Relaxed structures from a DFT study of C on Mg's site in Mg3CdTe4 (P-43m)

They can include metastable forms and reference structures, such as a clean host or a free molecule. Learned potentials proposed many of the starting structures, and made any amorphous part.

A periodic cell (CCd12Mg35Te48, charge -3, net moment 1 μB), relaxed in r2SCAN+rVV10:
96
Lattice="6.4584 12.9167 6.4584 6.4584 6.4584 -12.9167 -6.4584 12.9167 -6.4584" pbc="T T T"
Cd 0.129 19.378 -19.224
Te 1.004 21.021 -17.172
Mg 3.051 19.47 -16.169
Mg -0.041 16.195 -16.145
Te 4.598 27.32 -14.706
Te 4.722 14.592 -14.586
Te 4.762 21.058 -14.583
Te 1.565 17.765 -14.502
Cd -0.132 19.52 -12.992
Cd 6.317 25.968 -13.012
Cd 0.029 12.949 -12.919
Cd 6.297 12.88 -12.939
Mg 3.179 16.18 -12.912
Cd 6.381 19.425 -12.942
Mg 3.173 22.674 -12.902
Mg 3.336 9.718 -12.829
Te 1.65 14.56 -11.256
Te 4.854 17.704 -11.277
Te -1.643 17.765 -11.285
Te 1.643 20.967 -11.26
Te 8.064 20.996 -11.263
Te 4.844 24.222 -11.264
Te 8.032 27.485 -11.295
Te 4.939 11.193 -11.182
Te 8.092 14.33 -11.247
Mg 8.644 11.526 -10.444
Mg 3.308 12.848 -9.756
Mg 0.017 9.679 -9.677
Mg 6.496 16.017 -9.723
Mg -0.005 16.168 -9.702
Mg 3.242 19.337 -9.697
Mg 9.683 19.362 -9.652
Mg 6.455 22.624 -9.669
Mg 3.215 25.846 -9.7
Mg 9.61 25.841 -9.692
Mg 3.22 6.467 -9.578
Te -1.65 14.54 -8.166
Te 4.706 8.192 -8.096
Te 1.614 11.325 -8.103
Te 4.785 14.556 -8.079
Te 1.641 17.748 -8.088
Te 8.069 17.691 -8.103
Te 4.822 20.997 -8.093
Te 11.3 20.962 -8.052
Te 1.617 24.204 -8.102
Te 4.804 27.474 -8.076
Te 8.107 24.168 -8.049
Te 7.785 11.039 -7.91
Mg -3.124 16.339 -6.619
Cd 6.492 12.942 -6.455
Cd -0.016 12.959 -6.478
Mg 9.742 16.069 -6.506
Cd 6.483 19.361 -6.454
Cd 0.068 19.509 -6.487
Mg 3.251 22.636 -6.47
Mg 3.211 3.231 -6.42
Cd -0.038 6.476 -6.404
Mg -3.265 9.72 -6.445
Mg 3.194 9.703 -6.448
Mg 3.204 16.137 -6.439
C -4.401 16.154 -5.036
Te -1.502 17.896 -4.891
Te 1.527 8.198 -4.805
Te 4.764 11.332 -4.79
Te -1.721 11.387 -4.823
Te 1.611 14.55 -4.782
Te 8.072 14.601 -4.782
Te 11.189 17.72 -4.806
Te 4.798 17.755 -4.806
Te 8.1 20.995 -4.815
Te 1.666 21.111 -4.79
Te 4.848 24.21 -4.83
Mg 3.191 6.539 -3.315
Mg 6.449 9.709 -3.295
Mg -0.072 16.219 -3.282
Mg -0.112 9.769 -3.211
Mg 3.167 12.882 -3.174
Mg 6.414 16.144 -3.192
Mg 3.184 19.386 -3.213
Mg 3.192 25.796 -3.243
Mg -0.134 22.516 -3.129
Te 1.574 4.953 -1.785
Te 4.811 8.14 -1.684
Te 1.585 24.173 -1.656
Te 1.582 11.251 -1.563
Te 4.764 14.546 -1.601
Te 8.025 17.723 -1.574
Te 1.58 17.768 -1.616
Te 4.798 21.026 -1.618
Cd 6.401 12.873 0.017
Mg 3.16 16.168 0.01
Mg 3.148 9.551 0.058
Te 4.762 11.228 1.638
Te 8.047 14.527 1.635
Te 4.763 17.734 1.654
Mg 6.421 16.137 3.261

A periodic cell (CCd12Mg35Te48, charge -1, net moment 1 μB), relaxed in r2SCAN+rVV10 with forces of up to 0.15 eV/Å left:
96
Lattice="6.4584 12.9167 6.4584 6.4584 6.4584 -12.9167 -6.4584 12.9167 -6.4584" pbc="T T T"
Te 1.322 20.835 -17.397
Mg 3.167 19.292 -16.166
Mg -0.013 16.136 -16.101
Te 4.67 14.681 -14.556
Te 4.625 27.393 -14.61
Te 1.564 17.736 -14.458
Cd -0.16 19.477 -12.971
Mg 3.183 22.537 -12.996
Cd 6.347 25.867 -12.965
Cd 6.41 19.435 -12.863
Cd 0.058 12.896 -12.814
Mg -3.183 16.12 -12.847
Mg 3.121 16.192 -12.784
Mg 3.525 9.655 -12.708
Te 8.026 14.76 -11.312
Te 1.576 21.056 -11.284
Te 4.78 24.152 -11.307
Te 8.034 27.419 -11.271
Te -1.599 17.726 -11.217
Te 4.75 17.838 -11.218
Te 8.074 21.044 -11.218
Te 1.673 14.499 -11.114
Te 5.309 11.389 -10.992
C 7.438 11.253 -10.339
Mg 9.321 12.835 -9.793
Mg 0.051 9.723 -9.606
Mg 6.441 16.302 -9.645
Mg 9.693 19.429 -9.616
Mg 3.161 19.477 -9.614
Mg 6.488 22.669 -9.592
Mg 3.24 25.794 -9.65
Mg 9.646 25.813 -9.649
Mg 3.331 6.489 -9.546
Mg 3.352 12.911 -9.521
Mg -3.173 12.975 -9.51
Mg -0.096 16.055 -9.522
Te 7.731 11.155 -8.174
Te 4.849 8.272 -8.137
Te 1.566 17.796 -8.05
Te 1.654 11.327 -7.992
Te 4.81 14.719 -8.03
Te 8.091 17.817 -8.01
Te 4.814 21.086 -8.017
Te 1.623 24.215 -8.019
Te 4.857 27.4 -8.034
Te -1.855 14.745 -7.867
Te 8.235 24.143 -7.902
Cd -0.115 13.043 -6.523
Cd 0.037 6.416 -6.415
Mg -3.23 9.641 -6.413
Mg 3.207 9.592 -6.41
Cd -6.365 12.811 -6.374
Cd 6.306 12.974 -6.429
Mg 9.656 16.116 -6.428
Mg 3.175 16.267 -6.376
Cd -0.09 19.413 -6.406
Cd 6.505 19.502 -6.372
Mg 3.214 22.651 -6.34
Mg -4.122 16.665 -5.487
Te -1.618 11.274 -4.841
Te 4.751 11.299 -4.774
Te 8.07 14.484 -4.803
Te 1.595 14.601 -4.813
Te 11.228 17.68 -4.778
Te 4.871 17.798 -4.776
Te 1.604 21.003 -4.765
Te 1.614 8.046 -4.712
Te -1.693 17.8 -4.718
Te 8.198 21.069 -4.719
Te 4.831 24.225 -4.712
Mg -0.024 9.716 -3.203
Mg 6.445 9.742 -3.201
Mg 3.183 12.98 -3.207
Mg 6.475 16.139 -3.199
Mg -0.037 16.177 -3.201
Mg 3.231 19.385 -3.174
Mg -0.09 22.547 -3.169
Mg 0.035 3.249 -3.131
Mg 3.242 6.403 -3.142
Te -1.669 14.519 -1.673
Te 4.792 8.151 -1.609
Te 1.583 11.355 -1.61
Te 4.812 14.577 -1.594
Te 8.133 17.698 -1.591
Te 1.617 17.752 -1.592
Te 4.866 20.991 -1.59
Te 1.634 24.105 -1.633
Te 1.581 4.884 -1.488
Cd -0.071 6.691 -0.074
Mg 3.24 9.813 0.003
Cd 6.479 12.982 0.071
Mg 3.221 16.169 0.052
Te 4.829 11.338 1.693
Te 8.128 14.562 1.73
Te 4.833 17.73 1.705
Te 4.91 14.512 4.904

A periodic cell (CCd12Mg35Te48, charge +1, net moment 1 μB), relaxed in r2SCAN+rVV10:
96
Lattice="6.4584 12.9167 6.4584 6.4584 6.4584 -12.9167 -6.4584 12.9167 -6.4584" pbc="T T T"
Te 1.366 21.25 -17.471
Mg 3.244 12.894 -16.109
Mg 3.153 19.431 -16.068
Te 4.758 27.397 -14.551
Te 4.858 14.49 -14.48
Te 1.634 17.698 -14.533
Cd 0.063 19.427 -12.961
Mg 3.166 22.552 -12.968
Cd 0.004 12.904 -12.887
Mg 3.246 16.11 -12.873
Mg -3.214 16.158 -12.932
Cd 6.475 19.378 -12.893
Cd 6.448 25.819 -12.904
Cd 6.389 6.533 -12.824
Mg 3.295 9.653 -12.821
Cd 6.52 12.857 -12.832
Te -1.599 17.782 -11.336
Te 4.823 17.752 -11.271
Te 1.633 21.019 -11.253
Te 8.103 21.028 -11.267
Te 4.777 24.158 -11.324
Te 8.091 27.436 -11.251
Te 1.675 14.489 -11.224
Te 8.101 14.568 -11.248
Te 5.093 11.054 -11.012
Mg 3.302 6.532 -9.724
Mg -0.036 9.708 -9.66
C 6.455 9.688 -9.658
Mg 9.621 12.839 -9.714
Mg -0.016 16.137 -9.671
Mg 6.469 16.182 -9.671
Mg 3.239 19.375 -9.658
Mg 9.689 19.386 -9.674
Mg 6.465 22.62 -9.669
Mg 3.224 25.804 -9.698
Mg 6.449 29.022 -9.672
Mg -3.264 12.935 -9.639
Mg 3.286 12.854 -9.608
Mg 0.002 22.608 -9.647
Te 5.092 8.335 -8.309
Te 7.822 11.043 -8.31
Te 1.599 11.299 -8.06
Te 4.825 14.581 -8.09
Te 1.622 17.742 -8.079
Te 8.099 17.763 -8.066
Te 4.82 21.035 -8.073
Te 1.635 24.203 -8.071
Te 4.817 27.433 -8.087
Te -1.709 14.591 -8.014
Te 8.143 24.174 -8.013
Cd 0.017 6.478 -6.473
Mg 3.292 9.751 -6.513
Cd 6.396 12.863 -6.509
Mg 9.67 16.121 -6.462
Mg -3.258 9.704 -6.411
Cd -0.043 12.945 -6.41
Mg -3.309 16.202 -6.364
Mg 3.221 16.167 -6.428
Cd 0.01 19.397 -6.436
Cd 6.446 19.39 -6.444
Mg 3.217 22.613 -6.423
Te 1.686 8.133 -4.88
Te 8.079 14.48 -4.875
Te -1.699 11.33 -4.762
Te 4.828 11.277 -4.794
Te 1.644 14.549 -4.804
Te -1.621 17.732 -4.797
Te 11.273 17.713 -4.803
Te 4.832 17.752 -4.799
Te 1.617 21.033 -4.774
Te 8.081 21.035 -4.786
Te 4.795 24.223 -4.785
Mg 3.25 6.48 -3.254
Mg 0.012 3.247 -3.24
Mg -0.004 9.677 -3.221
Mg 3.236 12.932 -3.196
Mg 0.028 16.148 -3.207
Mg 6.507 16.152 -3.245
Mg 3.23 19.389 -3.206
Mg -0.031 22.61 -3.16
Te 8.161 17.803 -1.662
Te 1.65 4.837 -1.643
Te 4.818 8.092 -1.617
Te 1.633 11.278 -1.624
Te -1.626 14.555 -1.63
Te 4.854 14.579 -1.634
Te 1.646 17.744 -1.615
Te 4.8 21.039 -1.601
Te 1.584 24.26 -1.534
Mg 3.244 9.702 0.017
Cd 6.462 12.931 0.017
Mg 3.251 16.155 0.012
Te 8.108 14.575 1.637
Te 4.847 17.763 1.632
Te 4.832 11.292 1.663
Te 4.83 14.588 4.832

A periodic cell (CCd6Mg17Te24, charge -2), relaxed in r2SCAN+rVV10 with forces of up to 0.13 eV/Å left:
48
Lattice="6.4584 -6.4584 6.4584 6.4584 -6.4584 -6.4584 6.4584 12.9167 0" pbc="T T T"
Cd 6.66 -6.44 -6.248
C 8.47 -3.086 -5.056
Te 11.266 -1.642 -4.787
Te 8.088 1.488 -4.777
Te 11.299 4.809 -4.734
Te 7.668 -4.756 -4.182
Mg 8.509 -1.23 -3.928
Mg 12.92 -3.156 -3.183
Mg 6.495 3.149 -3.205
Mg 9.645 -6.505 -3.1
Mg 9.703 6.477 -3.111
Mg 12.822 3.15 -3.049
Te 11.118 1.482 -1.693
Te 4.774 -4.757 -1.612
Te 11.165 -4.69 -1.646
Te 1.679 -1.627 -1.553
Te 4.805 1.606 -1.622
Te 8.084 4.793 -1.59
Te 11.37 -11.304 -1.495
Te 14.57 -1.643 -1.498
Te 14.503 4.797 -1.509
Te 7.774 -1.848 -1.393
Mg 3.251 3.444 -0.293
Cd 12.724 -6.354 -0.033
Cd 6.362 -6.338 0.01
Cd 12.868 0.144 -0.007
Mg 9.798 3.212 -0.026
Mg 9.79 -9.616 0.114
Mg 16.16 -3.293 0.126
Mg 9.616 -3.116 0.103
Cd 6.49 0.05 0.092
Cd 6.491 6.434 0.086
Mg 9.682 9.61 0.077
Te 11.463 -8.13 1.719
Te 8.105 -4.856 1.729
Te 4.744 -1.597 1.71
Te 11.355 -1.615 1.697
Te 14.583 1.661 1.689
Te 8.11 1.753 1.664
Te 11.293 4.84 1.704
Te 8.082 8.071 1.783
Mg 9.766 -6.551 3.197
Mg 9.739 0.098 3.181
Mg 6.425 -3.225 3.251
Mg 12.958 3.265 3.289
Mg 9.727 6.447 3.368
Te 7.991 -1.417 4.668
Te 11.329 1.648 4.891

A periodic cell (CCd12Mg35Te48, charge -2), relaxed in r2SCAN+rVV10:
96
Lattice="6.4584 12.9167 6.4584 6.4584 6.4584 -12.9167 -6.4584 12.9167 -6.4584" pbc="T T T"
Te 1.231 21.088 -17.15
Mg 3.247 19.395 -16.073
Te 4.685 14.654 -14.664
Te 4.559 27.318 -14.743
Te 1.557 17.803 -14.548
Te 4.821 21.038 -14.487
Cd 6.234 12.989 -12.997
Cd -0.148 19.563 -13.031
Cd 6.274 25.976 -13.036
Cd 0.004 12.941 -12.947
Mg 3.159 16.207 -12.936
Cd 6.452 19.376 -12.856
Mg 3.175 22.672 -12.879
Mg 3.34 9.739 -12.835
Te 8.053 14.376 -11.283
Te 1.64 14.557 -11.292
Te 4.825 17.696 -11.258
Te -1.641 17.777 -11.344
Te 1.621 20.966 -11.271
Te 4.844 24.226 -11.266
Te 8.01 27.482 -11.336
Te 4.983 11.236 -11.226
Te 8.106 21.015 -11.238
Mg 8.587 11.69 -10.394
Mg 3.325 12.877 -9.78
Mg 6.485 16.047 -9.698
Mg -0.028 16.161 -9.744
Mg 3.2 19.335 -9.685
Mg 6.442 22.618 -9.667
Mg 3.214 25.847 -9.707
Mg 9.582 25.839 -9.725
Mg 6.424 29.12 -9.729
Mg 3.201 6.475 -9.612
Mg 9.721 19.382 -9.631
Te 4.761 8.223 -8.226
Te 1.607 11.356 -8.159
Te -1.71 14.55 -8.204
Te 4.79 14.557 -8.076
Te 1.586 17.724 -8.086
Te 8.081 17.716 -8.108
Te 4.797 20.989 -8.103
Te 1.609 24.206 -8.118
Te 8.108 24.169 -8.058
Te 4.817 27.491 -8.113
Te 7.781 11.023 -7.902
Mg -3.29 16.381 -6.83
Mg 3.237 9.732 -6.552
Cd -0.015 12.998 -6.53
Mg 9.758 16.094 -6.525
Cd -0.049 19.401 -6.464
Cd 6.474 19.364 -6.466
Mg 3.188 22.589 -6.484
Cd -0.036 6.482 -6.445
Cd 6.5 12.95 -6.448
Mg 3.196 16.143 -6.449
Cd -6.263 12.966 -6.301
C -4.469 16.325 -5.101
Te 1.571 8.219 -4.897
Te -1.687 11.376 -4.88
Te -1.648 17.689 -4.887
Te 4.81 24.19 -4.88
Te 4.768 11.317 -4.815
Te 1.607 14.542 -4.802
Te 8.094 14.616 -4.8
Te 4.789 17.761 -4.821
Te 11.237 17.777 -4.848
Te 1.574 21.044 -4.814
Te 8.095 21.011 -4.842
Mg 3.212 6.572 -3.382
Mg 6.442 9.705 -3.291
Mg -0.061 9.768 -3.264
Mg 6.46 22.61 -3.256
Mg 3.169 25.778 -3.296
Mg 3.169 12.869 -3.197
Mg 6.406 16.142 -3.222
Mg -0.055 16.161 -3.245
Mg 3.168 19.387 -3.235
Mg -0.153 22.523 -3.134
Te 1.481 5.054 -1.893
Te 4.8 8.117 -1.675
Te 4.794 21.03 -1.658
Te 1.58 24.178 -1.656
Te 1.594 11.238 -1.572
Te 4.75 14.55 -1.631
Te 8.028 17.727 -1.613
Te 1.55 17.785 -1.638
Cd 6.397 12.89 -0.018
Mg 9.668 16.147 -0.004
Mg 3.144 16.179 -0.029
Mg 3.193 22.616 -0.013
Mg 3.175 9.576 0.054
Te 4.774 11.255 1.634
Te 8.042 14.541 1.602
Te 4.743 17.757 1.604
Mg 6.387 16.147 3.19
Te 4.897 14.532 4.895

A periodic cell (CCd6Mg17Te24, charge -1, net moment 1 μB), relaxed in r2SCAN+rVV10 with forces of up to 0.21 eV/Å left:
48
Lattice="6.4584 -6.4584 6.4584 6.4584 -6.4584 -6.4584 6.4584 12.9167 0" pbc="T T T"
Te 11.257 -1.627 -4.822
Te 8.075 1.628 -4.787
Te 11.332 4.794 -4.84
Te 7.774 -4.683 -4.655
C 5.601 -4.058 -4.042
Mg 9.849 6.567 -3.27
Mg 9.552 -6.408 -3.22
Mg 12.887 -3.254 -3.234
Mg 6.441 3.232 -3.172
Mg 12.981 3.213 -3.236
Mg 9.623 -0.06 -3.137
Te 5.057 -4.699 -1.804
Te 7.994 -1.736 -1.722
Te 1.683 -1.644 -1.662
Te 11.3 1.632 -1.655
Te 8.162 4.874 -1.687
Te 11.245 -4.844 -1.625
Te 14.552 -1.646 -1.647
Te 14.631 4.741 -1.573
Te 4.779 1.663 -1.537
Cd 6.532 -6.417 -0.063
Mg 3.357 -3.234 -0.096
Mg 9.635 -3.146 -0.052
Cd 6.548 -0.06 -0.061
Cd 12.885 -6.488 0.039
Mg 16.134 -3.243 0.029
Cd 0.073 0.002 0.002
Cd 12.924 0.005 0.002
Mg 9.703 3.246 -0.025
Cd 6.484 6.427 -0.015
Mg 9.861 -9.734 0.125
Mg 3.084 3.232 0.094
Te 8.166 -4.841 1.648
Te 4.783 -1.564 1.638
Te 11.293 -1.637 1.639
Te 8.105 1.648 1.621
Te 14.558 1.634 1.64
Te 11.316 4.858 1.588
Te 8.157 8.103 1.566
Te 11.503 -8.266 1.788
Mg 9.813 -6.513 3.218
Mg 6.446 -3.226 3.179
Mg 9.696 0.009 3.22
Mg 12.921 3.246 3.215
Mg 9.697 6.452 3.206
Te 4.859 -4.856 4.798
Te 8.072 -1.624 4.802
Te 11.288 1.641 4.83

A periodic cell (CCd6Mg17Te24, charge -1, net moment 1 μB), relaxed in r2SCAN+rVV10:
48
Lattice="6.4584 -6.4584 6.4584 6.4584 -6.4584 -6.4584 6.4584 12.9167 0" pbc="T T T"
Cd 6.495 -6.421 -6.43
Te 7.955 -4.656 -4.774
Te 11.247 -1.616 -4.836
Te 11.279 4.852 -4.803
C 6.769 -2.857 -3.602
Mg 9.568 -6.372 -3.259
Mg 9.628 -0.009 -3.211
Mg 12.928 3.264 -3.205
Mg 9.741 6.526 -3.139
Te 7.97 -1.679 -1.76
Te 11.237 -4.791 -1.656
Te 4.899 -4.719 -1.719
Te 8.067 4.828 -1.659
Te 8.101 -8.073 -1.589
Te 1.655 -1.628 -1.621
Te 14.531 -1.635 -1.64
Te 4.797 1.66 -1.645
Te 11.259 1.65 -1.647
Mg 9.57 -3.204 -0.069
Cd 12.808 6.525 -0.056
Mg 9.75 -9.663 0.044
Cd 12.862 -6.45 -0.018
Mg 16.154 -3.201 0.011
Cd 6.431 -0.055 -0.048
Cd 12.904 0.025 0.001
Mg 3.168 3.228 -0.002
Mg 9.661 3.243 -0.006
Cd 6.45 6.465 -0.001
Mg 9.739 9.619 -0.042
Te 8.091 -4.852 1.635
Te 14.539 -4.807 1.61
Te 4.752 -1.598 1.65
Te 11.233 -1.632 1.589
Te 8.056 1.634 1.603
Te 14.564 1.631 1.641
Te 11.265 4.814 1.644
Te 8.073 8.103 1.644
Te 11.449 -8.173 1.699
Mg 9.747 -6.508 3.196
Mg 6.439 -3.216 3.191
Mg 12.881 -3.219 3.197
Mg 9.672 0.02 3.199
Mg 6.429 3.236 3.206
Mg 12.936 3.25 3.231
Mg 9.674 6.464 3.225
Te 8.073 -1.604 4.79
Te 11.271 1.648 4.81
Te 11.281 8.091 4.811

A periodic cell (CCd6Mg17Te24, charge -1, net moment 1 μB), relaxed in r2SCAN+rVV10 with forces of up to 0.24 eV/Å left:
48
Lattice="6.4584 -6.4584 6.4584 6.4584 -6.4584 -6.4584 6.4584 12.9167 0" pbc="T T T"
Te 11.261 -1.609 -4.79
Te 8.1 1.64 -4.782
Te 11.308 4.815 -4.808
Te 7.915 -4.714 -4.714
C 5.743 -3.939 -3.944
Mg 9.597 -6.413 -3.213
Mg 12.888 -3.238 -3.213
Mg 6.437 3.218 -3.184
Mg 12.941 3.219 -3.213
Mg 9.772 6.489 -3.172
Mg 9.609 -0.059 -3.111
Te 4.966 -4.784 -1.681
Te 7.968 -1.752 -1.729
Te 11.241 -4.809 -1.614
Te 1.67 -1.658 -1.618
Te 14.545 -1.635 -1.621
Te 11.294 1.632 -1.619
Te 8.113 4.839 -1.63
Te 14.568 4.789 -1.589
Te 4.805 1.647 -1.547
Mg 9.76 -9.689 0.045
Cd 6.477 -6.435 0.02
Cd 12.886 -6.442 0.031
Mg 3.331 -3.252 -0.029
Mg 16.142 -3.229 0.036
Mg 9.606 -3.147 -0.035
Cd 6.546 -0.078 -0.042
Cd 0.065 0.005 0.034
Cd 12.928 0.013 0.036
Mg 9.689 3.224 0.018
Cd 6.467 6.447 0.033
Mg 3.153 3.238 0.075
Te 8.134 8.1 1.632
Te 11.405 -8.195 1.675
Te 8.146 -4.85 1.679
Te 4.799 -1.59 1.671
Te 11.287 -1.634 1.652
Te 8.088 1.644 1.658
Te 14.594 1.624 1.668
Te 11.301 4.806 1.654
Mg 9.79 -6.517 3.242
Mg 6.457 -3.231 3.225
Mg 9.691 0.005 3.24
Mg 9.702 6.445 3.242
Mg 12.943 3.216 3.251
Te 8.085 -1.615 4.834
Te 11.304 8.061 4.835
Te 11.288 1.634 4.85

A periodic cell (CCd6Mg17Te24, charge +2), relaxed in HSE06:
48
Lattice="6.4584 -6.4584 6.4584 6.4584 -6.4584 -6.4584 6.4584 12.9167 0" pbc="T T T"
Te 8.067 1.67 -4.762
Te 11.311 4.783 -4.76
Te 7.76 -4.532 -4.488
Mg 9.658 -0.063 -3.323
Mg 9.722 6.518 -3.321
C 6.462 -3.231 -3.186
Mg 12.977 3.13 -3.228
Mg 9.626 -6.432 -3.093
Te 5.15 -4.53 -1.901
Te 7.774 -1.934 -1.899
Te 14.574 -1.663 -1.661
Te 11.25 1.546 -1.686
Te 8.13 4.905 -1.689
Te 11.35 -4.926 -1.564
Te 4.761 1.727 -1.569
Te 14.623 4.725 -1.566
Cd 6.578 -6.447 -0.052
Mg 9.655 -3.357 -0.052
Mg 3.265 -3.112 -0.051
Cd 6.344 -0.022 -0.054
Mg 9.688 3.225 -0.096
Mg 16.148 -3.232 0.01
Cd 12.925 -0.032 -0.045
Cd 6.458 6.482 -0.044
Cd 13.065 -6.52 0.073
Cd 19.238 0.048 0.073
Mg 16.219 3.106 0.096
Mg 3.162 3.342 0.095
Te 11.204 -1.652 1.522
Te 8.098 1.561 1.502
Te 11.28 4.892 1.502
Te 8.173 8.105 1.528
Te 8.153 -4.895 1.678
Te 4.764 -1.569 1.678
Te 14.491 1.652 1.656
Te 4.887 4.798 1.656
Te 11.619 -8.397 1.973
Mg 6.459 -3.231 3.206
Mg 12.859 -3.134 3.225
Mg 9.704 0.015 3.174
Mg 6.518 3.132 3.217
Mg 12.86 3.318 3.216
Mg 9.675 6.439 3.177
Mg 9.752 -6.488 3.365
Te 8.105 -1.643 4.789
Te 11.264 1.654 4.798
Te 11.278 8.093 4.791
Te 8.033 -8.002 4.89

A periodic cell (CCd6Mg17Te24, charge +1, net moment 1 μB), relaxed in HSE06:
48
Lattice="6.4584 -6.4584 6.4584 6.4584 -6.4584 -6.4584 6.4584 12.9167 0" pbc="T T T"
Cd 6.39 -6.374 -6.366
Te 8.064 1.65 -4.779
Te 11.302 4.801 -4.781
Te 7.82 -4.572 -4.548
Mg 9.625 -0.091 -3.284
Mg 9.754 6.547 -3.284
Mg 9.61 -6.403 -3.16
C 6.452 -3.226 -3.213
Mg 12.965 3.158 -3.238
Te 5.1 -4.567 -1.875
Te 7.82 -1.894 -1.875
Te 14.563 -1.657 -1.666
Te 11.246 1.562 -1.691
Te 8.134 4.893 -1.694
Te 11.329 -4.908 -1.58
Te 4.767 1.702 -1.586
Te 14.605 4.761 -1.593
Cd 6.528 -6.401 -0.082
Mg 9.629 -3.301 -0.079
Mg 3.294 -3.152 -0.087
Cd 6.381 -0.074 -0.095
Mg 9.69 3.226 -0.073
Mg 16.139 -3.233 0.011
Cd 12.92 -0.013 -0.033
Cd 6.465 6.474 -0.038
Mg 9.764 -9.738 0.09
Cd 12.976 -6.548 0.092
Mg 3.144 3.284 0.097
Te 11.215 -1.651 1.542
Te 8.085 1.562 1.51
Te 11.285 4.889 1.525
Te 8.168 8.114 1.538
Te 14.512 1.661 1.648
Te 4.868 4.801 1.642
Te 8.143 -4.87 1.661
Te 4.768 -1.585 1.664
Te 11.544 -8.343 1.912
Mg 6.46 -3.225 3.21
Mg 12.87 -3.163 3.228
Mg 9.689 0.009 3.184
Mg 6.498 3.142 3.208
Mg 12.882 3.313 3.221
Mg 9.684 6.454 3.189
Mg 9.761 -6.501 3.298
Te 4.819 -4.815 4.804
Te 8.101 -1.638 4.807
Te 11.264 1.654 4.797
Te 8.05 -8.001 4.877

A periodic cell (CCd6Mg17Te24), relaxed in HSE06:
48
Lattice="6.4584 -6.4584 6.4584 6.4584 -6.4584 -6.4584 6.4584 12.9167 0" pbc="T T T"
Cd 6.451 -6.393 -6.38
Te 11.288 -1.652 -4.821
Te 8.063 1.633 -4.802
Te 11.291 4.812 -4.802
Te 7.882 -4.642 -4.627
Mg 9.601 -6.413 -3.223
C 6.444 -3.235 -3.228
Mg 9.603 -0.088 -3.241
Mg 12.934 3.183 -3.23
Mg 9.75 6.531 -3.236
Te 5.017 -4.638 -1.818
Te 7.877 -1.841 -1.826
Te 14.549 -1.656 -1.659
Te 11.243 1.576 -1.67
Te 8.108 4.862 -1.674
Te 11.291 -4.894 -1.606
Te 1.612 -1.59 -1.602
Te 4.772 1.663 -1.604
Te 14.579 4.777 -1.607
Cd 6.47 -6.399 -0.09
Mg 9.603 -3.272 -0.084
Mg 3.29 -3.215 -0.08
Cd 6.422 -0.085 -0.094
Mg 16.136 -3.235 0.012
Cd 12.909 -0.011 -0.017
Mg 9.674 3.219 -0.038
Cd 6.45 6.458 -0.018
Mg 9.757 -9.7 0.071
Cd 12.914 -6.544 0.072
Mg 3.143 3.228 0.075
Te 8.112 -4.869 1.648
Te 11.22 -1.657 1.564
Te 4.778 -1.611 1.644
Te 8.068 1.578 1.558
Te 14.531 1.642 1.639
Te 11.282 4.86 1.556
Te 8.131 8.1 1.573
Te 11.472 -8.285 1.829
Mg 9.752 -6.52 3.238
Mg 6.447 -3.237 3.211
Mg 12.87 -3.2 3.224
Mg 9.676 -0.004 3.2
Mg 6.458 3.164 3.217
Mg 12.899 3.28 3.217
Mg 9.685 6.449 3.202
Te 8.085 -1.645 4.813
Te 11.267 1.644 4.803
Te 11.278 8.084 4.821

A periodic cell (CCd6Mg17Te24, charge -1, net moment 1 μB), relaxed in HSE06 with forces of up to 0.13 eV/Å left:
48
Lattice="6.4584 -6.4584 6.4584 6.4584 -6.4584 -6.4584 6.4584 12.9167 0" pbc="T T T"
Mg 8.695 -2.662 -5.424
Te 11.217 -1.556 -4.786
Te 11.359 4.727 -4.816
Te 7.951 -5.14 -4.605
C 7.294 -1.791 -3.985
Mg 9.735 -6.677 -3.306
Mg 9.64 0.157 -3.281
Mg 13.049 3.226 -3.164
Mg 9.82 6.386 -3.133
Te 7.818 -1.51 -1.918
Te 5.009 -4.836 -1.757
Te 11.176 -4.803 -1.776
Te 1.783 -1.784 -1.726
Te 14.546 -1.638 -1.677
Te 8.033 4.783 -1.67
Te 11.291 1.69 -1.612
Te 4.565 1.933 -1.474
Te 8.322 -8.261 -1.448
Mg 9.491 -3.285 -0.199
Cd 12.844 -6.294 -0.106
Cd 6.186 0.15 -0.129
Cd 12.915 6.392 -0.102
Mg 9.828 9.476 -0.085
Mg 16.177 -3.202 -0.034
Cd 0.196 -0.187 -0.028
Cd 12.895 -0.019 -0.019
Mg 9.621 3.222 0.019
Cd 6.429 6.443 -0.029
Mg 9.98 -9.876 0.156
Te 11.111 -1.66 1.482
Te 8.175 -4.953 1.596
Te 14.476 -4.683 1.577
Te 4.941 -1.78 1.561
Te 14.645 1.506 1.647
Te 8.01 1.568 1.591
Te 11.309 4.765 1.62
Te 8.116 8.048 1.615
Te 11.699 -8.034 1.886
Mg 6.576 -3.316 3.223
Mg 12.724 -3.239 3.224
Mg 9.609 -0.055 3.23
Mg 12.981 3.152 3.168
Mg 6.417 3.26 3.167
Mg 9.733 6.438 3.209
Mg 9.857 -6.389 3.377
Te 4.972 -4.955 4.827
Te 11.264 1.61 4.761
Te 8.035 -1.637 4.914
